Computed values

Within PBEsol (partly with r²SCAN force constants) + T-matrix and Boltzmann transport, a Fe-for-C substitution in 3C-silicon carbide in F-43m, no. 216 (q = +1, S = 1/2, Fe displaced into an interstitial-vacancy-like configuration, defect density 1e20 cm⁻³, without electron-phonon scattering) (remark: the same calculation in r2SCAN missed its lab check on dopants that give free carriers; leaves out scattering by the defect's spin or reorientation; from a small supercell, whose images affect the defect strongly; rough, as it relaxed to another structure than r2SCAN's; that move may be an artifact of one k-point; sensitive to a small gap between the defect's levels) is found to have a mean phonon-defect scattering rate from the mass change alone (2 THz) of 0.21 ns⁻¹, a mean phonon-defect scattering rate from the mass change alone (3 THz) of 1.3 ns⁻¹, a mean phonon-defect scattering rate from the mass change alone (4 THz) of 5.8 ns⁻¹, a mean phonon-defect scattering rate from the mass change alone (6 THz) of 82 ns⁻¹, a mean phonon-defect scattering rate from the mass change alone (8 THz) of 94 ns⁻¹ and a mean phonon-defect scattering rate from the mass change alone (12 THz) of 48 ns⁻¹.